Simulation summary

a single Hf adatom at an A step (with a square microfacet) of Cu(111) by transition-state theory on RPBE with r2SCAN+rVV10's prefactor (remark: the same calculation in r2SCAN+rVV10 missed its lab check on barriers; the adatom is metastable, as it's lower once it enters or rearranges the surface) => hopping rate per path along the step edge, at its foot, at 25 °C 7.9e+07 s⁻¹, hopping rate per path along the step edge, at its foot, at 100 °C 6e+08 s⁻¹, hopping rate per path along the step edge, at its foot, at 250 °C 6e+09 s⁻¹, hopping rate per path along the step edge, at its foot, at 400 °C 2.2e+10 s⁻¹
single Mg atom adsorbed at an A-type, square-microfaceted step of Rh(111) by transition-state theory on RPBE with PBEsol's prefactor (remark: the same calculation in r2SCAN+rVV10 missed its lab check on barriers) => hopping rate per path along the step edge, at its foot, at 25 °C 5.4e+07 s⁻¹, hopping rate per path along the step edge, at its foot, at 100 °C 5.3e+08 s⁻¹, hopping rate per path along the step edge, at its foot, at 250 °C 7.2e+09 s⁻¹, hopping rate per path along the step edge, at its foot, at 400 °C 3e+10 s⁻¹
single Pt atom adsorbed at an A-type, square-microfaceted step of Ru(0001) by transition-state theory on PBEsol (remark: the same calculation in r2SCAN+rVV10 missed its lab check on barriers) => hopping rate per path along the step edge, at its foot, at 25 °C 0.033 s⁻¹, hopping rate per path along the step edge, at its foot, at 100 °C 22 s⁻¹, hopping rate per path along the step edge, at its foot, at 250 °C 36000 s⁻¹, hopping rate per path along the step edge, at its foot, at 400 °C 2.2e+06 s⁻¹
Mn/Ag(100), single adatom at a close-packed step by transition-state theory on r2SCAN+rVV10 (remark: this method missed its lab check on barriers) => hopping rate per path along the step edge, at its foot, at 25 °C 7e+06 s⁻¹, hopping rate per path along the step edge, at its foot, at 100 °C 9.7e+07 s⁻¹, hopping rate per path along the step edge, at its foot, at 250 °C 1.9e+09 s⁻¹, hopping rate per path along the step edge, at its foot, at 400 °C 1e+10 s⁻¹
a single Pd adatom at a B step (with a triangular microfacet) of Ir(111) by transition-state theory on RPBE with r2SCAN+rVV10's prefactor (remark: the same calculation in r2SCAN+rVV10 missed its lab check on barriers) => hopping rate per path along the step edge, at its foot, at 25 °C 840 s⁻¹, hopping rate per path along the step edge, at its foot, at 100 °C 63000 s⁻¹, hopping rate per path along the step edge, at its foot, at 250 °C 8.5e+06 s⁻¹, hopping rate per path along the step edge, at its foot, at 400 °C 1.3e+08 s⁻¹
single Bi atom adsorbed at an A-type, square-microfaceted step of Hf(0001) by transition-state theory on RPBE with PBEsol's prefactor (remark: the same calculation in r2SCAN+rVV10 missed its lab check on barriers; the slab's magnetism may be an artefact) => hopping rate per path along the step edge, at its foot, at 25 °C 7.7e+07 s⁻¹, hopping rate per path along the step edge, at its foot, at 100 °C 5.2e+08 s⁻¹, hopping rate per path along the step edge, at its foot, at 250 °C 4.7e+09 s⁻¹, hopping rate per path along the step edge, at its foot, at 400 °C 1.6e+10 s⁻¹
a single Rh adatom at a B step (with a triangular microfacet) of Pt(111) by transition-state theory on r2SCAN+rVV10 with PBEsol's prefactor (remark: this method missed its lab check on barriers; functionals disagree on its spin; the slab's magnetism may be an artefact) => hopping rate per path along the step edge, at its foot, at 25 °C 14000 s⁻¹, hopping rate per path along the step edge, at its foot, at 100 °C 580000 s⁻¹, hopping rate per path along the step edge, at its foot, at 250 °C 4.2e+07 s⁻¹, hopping rate per path along the step edge, at its foot, at 400 °C 4.5e+08 s⁻¹